We ran PBEsol (partly with r²SCAN force constants) + T-matrix and Boltzmann transport on interstitial Cr in 4H-SiC (space group P63mc) (4H polytype, charge +1, 1 unpaired electron, no free-carrier scattering, 1e20 defects/cm³, averaged over directions) (remark: the same calculation in r2SCAN missed its lab check on dopants that give free carriers; the defect's scattering is probably a little low; leaves out scattering by the defect's spin or reorientation) and found that its lattice thermal conductivity at 300 K (free paths limited by boundaries to 20 nm) is 23.8 W/(m K), its lattice thermal conductivity at 300 K (free paths limited by boundaries to 100 nm) is 52.3 W/(m K) and its lattice thermal conductivity at 300 K (free paths limited by boundaries to 1000 nm) is 108 W/(m K). We ran HSE06 (partly with r²SCAN force constants) + T-matrix and Boltzmann transport on O-site Se in α-aluminum(III) oxide (q = +4, Se relaxed off-site to a vacancy–interstitial-like geometry, no electron–phonon scattering, defect density 1e20 cm⁻³, isotropic average) (remark: the same calculation in r2SCAN missed its lab check on dopants that give free carriers; the defect's scattering is probably a little low) and found that its lattice thermal conductivity at 300 K (free paths limited by boundaries to 20 nm) is 8.65 W/(m K), its lattice thermal conductivity at 300 K (free paths limited by boundaries to 100 nm) is 12.4 W/(m K) and its lattice thermal conductivity at 300 K (free paths limited by boundaries to 1000 nm) is 17.7 W/(m K). We ran PBEsol (partly with r²SCAN force constants) + T-matrix and Boltzmann transport on Na on B's site in cubic BAs (space group F-43m) (charge -2, Na relaxed off the site, like an interstitial beside a vacancy, no free-carrier scattering) (remark: the same calculation in r2SCAN missed its lab check on dopants that give free carriers; from a small supercell, whose images affect the defect strongly; rough, as a distortion around the defect is nearly unstable) and found that its lattice thermal conductivity at 300 K (1e17 defects/cm³) is 1210 W/(m K), its lattice thermal conductivity at 300 K (1e18 defects/cm³) is 943 W/(m K), its lattice thermal conductivity at 300 K (1e19 defects/cm³) is 347 W/(m K) and its lattice thermal conductivity at 300 K (1e20 defects/cm³) is 89.8 W/(m K). We ran r²SCAN + T-matrix and Boltzmann transport on a Ni interstitial in monoclinic zirconium(IV) oxide (space group P21/c) (+2 charge state, excluding phonon scattering by free carriers, isotropic average) (remark: this method missed its lab check on dopants that give free carriers; the defect's scattering is probably a little low; the host's anharmonic force constants fit less well than usual) and found that its lattice thermal conductivity at 300 K (1e17 defects/cm³) is 10.8 W/(m K), its lattice thermal conductivity at 300 K (1e18 defects/cm³) is 10.8 W/(m K), its lattice thermal conductivity at 300 K (1e19 defects/cm³) is 10.6 W/(m K), its lattice thermal conductivity at 300 K (1e20 defects/cm³) is 9.42 W/(m K) and its lattice thermal conductivity at 300 K (1e21 defects/cm³) is 5.66 W/(m K). We ran HSE06 (partly with r²SCAN force constants) + T-matrix and Boltzmann transport on Re on Mg's site in MgO (space group Fm-3m) (charge -1, no free-carrier scattering) (remark: the same calculation in r2SCAN missed its lab check on dopants that give free carriers; the defect's scattering is probably a little low) and found that its lattice thermal conductivity at 300 K (1e17 defects/cm³) is 54.8 W/(m K), its lattice thermal conductivity at 300 K (1e18 defects/cm³) is 54.2 W/(m K), its lattice thermal conductivity at 300 K (1e19 defects/cm³) is 49.9 W/(m K), its lattice thermal conductivity at 300 K (1e20 defects/cm³) is 33.5 W/(m K) and its lattice thermal conductivity at 300 K (1e21 defects/cm³) is 12.1 W/(m K). When interstitial P in zinc-blende AlAs (space group F-43m) (charge -1, no free-carrier scattering, 1e20 defects/cm³) is calculated with HSE06 (partly with r²SCAN force constants) + T-matrix and Boltzmann transport (remark: the same calculation in r2SCAN missed its lab check on dopants that give free carriers; the defect's scattering is probably a little low; from a small supercell, whose images affect the defect strongly), the lattice thermal conductivity at 300 K (free paths limited by boundaries to 20 nm) is 6.33 W/(m K), the lattice thermal conductivity at 300 K (free paths limited by boundaries to 100 nm) is 12.0 W/(m K) and the lattice thermal conductivity at 300 K (free paths limited by boundaries to 1000 nm) is 19.4 W/(m K). We ran r²SCAN + T-matrix and Boltzmann transport on B-site Y in zinc-blende boron monophosphide (space group F-43m) (charge state +2, off-center Y, free-carrier scattering neglected, defect concentration 1×10²⁰ cm⁻³) (remark: this method missed its lab check on dopants that give free carriers; rough, as its electronic state depends on the k-points; rough, as an atom is too loosely held to be harmonic; sensitive to a small gap between the defect's levels; its structure depends on the supercell's size) and found that its lattice thermal conductivity at 300 K (free paths limited by boundaries to 20 nm) is 23.0 W/(m K), its lattice thermal conductivity at 300 K (free paths limited by boundaries to 100 nm) is 44.2 W/(m K) and its lattice thermal conductivity at 300 K (free paths limited by boundaries to 1000 nm) is 64.1 W/(m K). When interstitial Zn in zinc-blende GaAs (space group F-43m) (charge +1, 1 unpaired electron, no free-carrier scattering, 1e20 defects/cm³) is calculated with PBEsol (partly with r²SCAN force constants) + T-matrix and Boltzmann transport (remark: the same calculation in r2SCAN missed its lab check on dopants that give free carriers; the defect's scattering is probably a little low; leaves out scattering by the defect's spin or reorientation; from a small supercell, whose images affect the defect strongly), the lattice thermal conductivity at 300 K (free paths limited by boundaries to 20 nm) is 4.80 W/(m K), the lattice thermal conductivity at 300 K (free paths limited by boundaries to 100 nm) is 8.90 W/(m K) and the lattice thermal conductivity at 300 K (free paths limited by boundaries to 1000 nm) is 14.9 W/(m K). We ran r²SCAN + T-matrix and Boltzmann transport on Si-site Fe in zinc-blende Ge0.5Si0.5 (ordered model, q = -2, spin moment 4 μB, without phonon-carrier scattering) (remark: this method missed its lab check on dopants that give free carriers; leaves out scattering by the defect's spin or reorientation; the real, disordered material conducts heat much less well) and found that its lattice thermal conductivity at 300 K (1e17 defects/cm³) is 127 W/(m K), its lattice thermal conductivity at 300 K (1e18 defects/cm³) is 121 W/(m K), its lattice thermal conductivity at 300 K (1e19 defects/cm³) is 93.9 W/(m K), its lattice thermal conductivity at 300 K (1e20 defects/cm³) is 47.1 W/(m K) and its lattice thermal conductivity at 300 K (1e21 defects/cm³) is 17.2 W/(m K). We ran PBEsol (partly with r²SCAN force constants) + T-matrix and Boltzmann transport on Ga-site Re in wurtzite gallium mononitride (charge state +2, 2 unpaired electrons, free-carrier scattering neglected, directionally averaged) (remark: the same calculation in r2SCAN missed its lab check on dopants that give free carriers; the defect's scattering is probably a little low; leaves out scattering by the defect's spin or reorientation; from a small supercell, whose images affect the defect strongly) and found that its lattice thermal conductivity at 300 K (1e17 defects/cm³) is 224 W/(m K), its lattice thermal conductivity at 300 K (1e18 defects/cm³) is 216 W/(m K), its lattice thermal conductivity at 300 K (1e19 defects/cm³) is 172 W/(m K), its lattice thermal conductivity at 300 K (1e20 defects/cm³) is 83.2 W/(m K) and its lattice thermal conductivity at 300 K (1e21 defects/cm³) is 28.5 W/(m K). When a substitutional Mn atom in elemental silicon-I (+1 charge state with 2 unpaired e⁻, excluding scattering by free carriers) is calculated with PBEsol (partly with r²SCAN force constants) + T-matrix and Boltzmann transport (remark: the same calculation in r2SCAN missed its lab check on dopants that give free carriers; leaves out scattering by the defect's spin or reorientation; from a small supercell, whose images affect the defect strongly; sensitive to a small gap between the defect's levels), the lattice thermal conductivity at 300 K (1e17 defects/cm³) is 131 W/(m K), the lattice thermal conductivity at 300 K (1e18 defects/cm³) is 128 W/(m K), the lattice thermal conductivity at 300 K (1e19 defects/cm³) is 110 W/(m K) and the lattice thermal conductivity at 300 K (1e20 defects/cm³) is 65.7 W/(m K). When Zn-site vanadium in ZnInGaO4 (IGZO) (space group R3m) (orientationally averaged, ordered configuration, 1×10²⁰ cm⁻³ defects in the +1 charge state with 2 unpaired electrons each, without scattering by free carriers) is calculated with r²SCAN + T-matrix and Boltzmann transport (remark: this method missed its lab check on dopants that give free carriers; the defect's scattering is probably a little low; leaves out scattering by the defect's spin or reorientation; the real, disordered material conducts heat much less well), the lattice thermal conductivity at 300 K (free paths limited by boundaries to 20 nm) is 5.41 W/(m K), the lattice thermal conductivity at 300 K (free paths limited by boundaries to 100 nm) is 9.65 W/(m K) and the lattice thermal conductivity at 300 K (free paths limited by boundaries to 1000 nm) is 16.3 W/(m K). We ran r²SCAN + T-matrix and Boltzmann transport on O-site Se in beta-gallium sesquioxide (threefold O site, two Ga_oct neighbors, charge +2, off-center Se, free-carrier scattering neglected, 1e20 cm⁻³ defects, b < c < a axis convention) (remark: this method missed its lab check on dopants that give free carriers; the defect's scattering is probably a little low) and found that its lattice thermal conductivity at 300 K (along a) is 10.8 W/(m K), its lattice thermal conductivity at 300 K (along b) is 15.4 W/(m K) and its lattice thermal conductivity at 300 K (perpendicular to a and b) is 13.5 W/(m K). We ran PBEsol (partly with r²SCAN force constants) + T-matrix and Boltzmann transport on In-site B in c-diindium trioxide (B displaced from the C2 In site on relaxation, q = +2, without phonon-carrier scattering) (remark: the same calculation in r2SCAN missed its lab check on dopants that give free carriers; the defect's scattering is probably a little low) and found that its lattice thermal conductivity at 300 K (1e17 defects/cm³) is 12.8 W/(m K), its lattice thermal conductivity at 300 K (1e18 defects/cm³) is 12.7 W/(m K), its lattice thermal conductivity at 300 K (1e19 defects/cm³) is 12.1 W/(m K) and its lattice thermal conductivity at 300 K (1e20 defects/cm³) is 9.24 W/(m K). When interstitial N in wurtzite ZnO (space group P63mc) (charge +1, 2 unpaired electrons, no free-carrier scattering, 1e20 defects/cm³, averaged over directions) is calculated with PBEsol (partly with r²SCAN force constants) + T-matrix and Boltzmann transport (remark: the same calculation in r2SCAN missed its lab check on dopants that give free carriers; the defect's scattering is probably a little low; leaves out scattering by the defect's spin or reorientation; from a small supercell, whose images affect the defect strongly), the lattice thermal conductivity at 300 K (with only the defect's force-constant change, as if it had no mass) is 36.3 W/(m K). When interstitial H in zinc-blende GaSb (space group F-43m) (charge -1, no free-carrier scattering, 1e20 defects/cm³) is calculated with PBEsol (partly with r²SCAN force constants) + T-matrix and Boltzmann transport (remark: the same calculation in r2SCAN missed its lab check on dopants that give free carriers; the defect's scattering is probably a little low; from a small supercell, whose images affect the defect strongly; the host's gap nearly or wholly closes in this functional), the lattice thermal conductivity at 300 K (free paths limited by boundaries to 20 nm) is 3.10 W/(m K), the lattice thermal conductivity at 300 K (free paths limited by boundaries to 100 nm) is 5.63 W/(m K) and the lattice thermal conductivity at 300 K (free paths limited by boundaries to 1000 nm) is 9.75 W/(m K). When H on N's site in BN (space group F-43m) (neutral, H relaxed off the site) is calculated with HSE06 (partly with r²SCAN force constants) + T-matrix and Boltzmann transport (remark: the same calculation in r2SCAN missed its lab check; from a small supercell, whose images affect the defect strongly; rough, as a distortion around the defect is nearly unstable), the lattice thermal conductivity at 300 K (1e17 defects/cm³) is 900 W/(m K), the lattice thermal conductivity at 300 K (1e18 defects/cm³) is 860 W/(m K), the lattice thermal conductivity at 300 K (1e19 defects/cm³) is 662 W/(m K), the lattice thermal conductivity at 300 K (1e20 defects/cm³) is 310 W/(m K) and the lattice thermal conductivity at 300 K (1e21 defects/cm³) is 100 W/(m K).